First-principles data

| compound | space group | theory | volume [Å³/atom] |
|---|---|---|---|
| Er8Os5Ag3 | Pm-3m | DFT-r2SCAN | 20 |